Calculated properties

Task: estimate the PW91 result for a 2D slab of GeBiSbTeSe3 (remark: doubtful: it includes the strain energy of another functional's geometry).
Answer: E_mix (reference: GeBiSbTe4 and GeBiSbSe4 sheets of the same type) 8.724 meV per atom

Q: What does PET-OMAD-S (machine-learned potential) give for a 2D slab of GeBiSbTe3Se (remark: doubtful: the cell and its end members may not have kept one structure)?
A: The E_mix (reference: GeBiSbTe4 and GeBiSbSe4 sheets of the same type) is -0.073 meV per atom.

Task: estimate the GGA-PBEsol result for a 2D slab of GeBiSbTe2Se2 (remark: doubtful: it includes the strain energy of another functional's geometry).
Answer: E_mix (reference: GeBiSbTe4 and GeBiSbSe4 sheets of the same type) 16.25 meV per atom